Simulation summary

near-interface V_C for SiO₂ on polar-face 4H-SiC (model 3), 0.7 Å into the 4H-SiC from interface 2, the C face, (000-1), of 4H-SiC against SiO2, at a site bonded to 4 Si, Fermi level at the VBM of 4H-SiC, against graphite by r²SCAN (remark: one site in one model; not checked against measurements) → defect formation energy in charge state +1 3.22 eV, defect formation energy in charge state -1 6.97 eV, defect formation energy in charge state -2 9.60 eV
CHNH₂ on Al/Ru-terminated RuAl(110) by optB88-vdW//rev-vdW-DF2 (remark: the same calculation in rev-vdW-DF2 missed its lab check) → ΔE_f (vs. CH₄(g), NH₃(g), H₂(g)) 0.69 eV
SiH3 adsorbed on Rh(211) precovered with 1.7 hfac per nm², 1.78 nm² cell, hfac: hexafluoroacetylacetonate by RPBE//rev-vdW-DF2 (remark: the same calculation in rev-vdW-DF2 missed its lab check on clean surfaces; an adsorbed state may be short-lived; the layer has a lower arrangement that the search missed; the search may have missed a lower arrangement of the layer) → formation energy relative to SiH₄(g) and H₂(g) -1.75 eV
CH₂CHCH₂ adsorbed on the Ir (100) facet by r²SCAN+rVV10//rev-vdW-DF2 (remark: the same calculation in rev-vdW-DF2 missed its lab check) → formation energy relative to CH₄(g) and H₂(g) 1.33 eV